Simulation summary

r2SCAN+U run on tetragonal MoLi3O4(103) surface (I-42m) finished: surface energy = 0.70 J/m²
r2SCAN+U run on rhombohedral PtNiO3 (R-3), face: (0 1 2) finished: free energy of adsorbed OH = 1.65 eV
HSE06 run on rhombohedral Ti4NiMg3O12 (R-3) finished: calculated band gap = 4.62 eV
r2SCAN run on trigonal TiAl2La2SrO9 (P3c1) finished: shear modulus = 112 GPa, Young's modulus = 282 GPa
RPBE run on Ti5CN4 (R-3m), (10-110) surface (remark: on (1 0 −1 10), N next to Ti, H to N) finished: energy of NH3's fragments side by side in RPBE = 0.59 eV
r2SCAN run on trigonal Cu2SiSe3(01-11) surface (P3_1) (remark: may be polar) finished: surface energy = 0.44 J/m²
r2SCAN run on cubic Na2Rb (Fd-3m) finished: density = 1.36 g/cm³, energy above competing phases = 4 meV/atom, cohesive energy = 0.96 eV/atom, states at Fermi level = 0.57 per eV per atom
r2SCAN run on monoclinic AlCdCuS3 (Cm) finished: density = 4.05 g/cm³, energy above competing phases = 28 meV/atom, cohesive energy = 3.79 eV/atom
RPBE run on monoclinic AlNi10V3(001) surface (C2/m) finished: adsorption energy of O by RPBE = -0.11 eV, adsorption energy of CO by RPBE = -1.33 eV, adsorption energy of O less that of CO by RPBE = 1.21 eV
r2SCANh run on Zn5Ti4Ta2O18 (R-3) finished: volume = 10.6 Å³ per atom
r2SCAN run on rhombohedral Al4Zn (R-3m) finished: net moment = 0.00 μB per atom
r2SCAN run on tetragonal Ir2ZrHfSb2(001) surface (P-4m2) (remark: may be polar) finished: surface energy = 2.01 J/m²
r2SCAN run on triclinic ZrMg4N4(10-1) surface (P-1) finished: ionization potential = 4.18 eV
HSE06 run on tetragonal Sn2HfO4 (P4_2/mbc) finished: calculated band gap = 2.56 eV
r2SCAN run on rhombohedral TcMo3V4 (R-3m) finished: volume = 14.1 Å³ per atom
r2SCAN+rVV10 run on cubic GaIrMg2 (F-43m) finished: density = 8.35 g/cm³, energy above competing phases = 152 meV/atom, cohesive energy = 3.89 eV/atom, states at Fermi level = 0.38 per eV per atom